When the rhombohedral MgCN₂(011̄2)/SiO₂(001) (P4₁2₁2) interface is calculated with r2SCAN+rVV10 with HSE06 band edges, the valence offset (film less substrate) is 1.87 eV and the conduction offset (film less substrate) is -0.662 eV.
We ran r2SCAN+rVV10 with HSE06 band edges on P63/mmc Ti(0001) on Pnna GeAsSe(001) (remark: this method failed a lab check: a barrier's change between two metals on one substrate) and found that its electron barrier is 1.23 eV and its hole barrier is 1.05 eV.